Calculated properties

near-interface V_O–H complex for SiO2 on Si0.75Ge0.25(001) pseudomorphically strained to Si, 0.4 Å into the amorphous SiO2 from interface 1 by r2SCAN (remark: one site in one model; its depth differs with its charge; not checked against measurements) → energy change upon passivation, with atoms supplied by or released as H2 molecules and the Fermi energy at the center of the Si0.75Ge0.25 bandgap (negative when exothermic) 0.73 eV
low-density amorphous InGaZnO4 (5.53 g/cm³), nearest metal to an H on metal at interstitial H (charge -1) by HSE06 on r2SCAN geometries (remark: such values missed their lab check; a learned potential made the glass; most sites include a lasting rearrangement of the glass; most sites probably have a lower form) → average magnitude of C_Q(⁷¹Ga) over 8 such Ga sites 23.2 MHz, minimum magnitude of C_Q(⁷¹Ga) over 8 such Ga sites 7.9 MHz, greatest absolute value of e²qQ/h (C_Q) for ⁷¹Ga among 8 such sites occupied by gallium 34.8 MHz, 1σ scatter in the magnitude of C_Q(⁷¹Ga) over 8 sites occupied by Ga 9.7 MHz, mean magnitude of the ⁷¹Ga quadrupole coupling constant C_Q over the 4 sites bonded to 3 O and 1 H 31.0 MHz
TiSi2(111) surface reaction Ti(CH3)Cl3* → Ti(CH3)Cl2* + Cl* (C54 structure, Si-terminated slab, 17.6 at./nm² of preadsorbed Ti), 1.36 nm² cell by rev-vdW-DF2 (remark: this method missed its lab check on clean surfaces' barriers; the program warned about an electronic state; it may split as it lands) → E_TS − E_IS, with the adsorbed reactant as initial state 0.21 eV
α-Al2O3 (No. 167), C-on-Al substitution paired with a Ga-on-Al substitution, charge +3, C1 symmetry, local vibrational mode: the highest of 3 by HSE06 at r2SCAN's lattice (remark: its lab check passed, but had no case like this) → harmonic frequency 1461 cm^-1